First-principles data

Formula	Theory	Remark	Result
a-Ta2O5-La2O3 (molar ratio 63:37)	r2SCAN with HSE06's shift	a learned potential made the glass	calculated Tauc-plot optical bandgap 4.96 eV; refractive index at a wavelength of 633 nm 2.082
a-SnO2-MgO-Ga2O3-In2O3 (molar ratio 63.3:23.7:9:4)	r2SCAN with HSE06's shift	a learned potential made the glass	refractive index at a wavelength of 633 nm 1.994
a-B2O3-Al2O3-SiO2 (molar ratio 39.2:20.8:40)	r2SCAN+rVV10	a learned potential made the glass	mass density ρm 2.205 g/cc; elastic modulus 53.2 GPa; average cation coordination 3.61; mean bond length 1.569 Å; formation energy per atom (E_form) -2.79 eV atom⁻¹
a-Ge45Se39Te16	r2SCAN with HSE06's shift	a learned potential made the glass; this method failed a lab check: Tauc gap, between like materials	calculated Tauc-plot optical bandgap 0.854 eV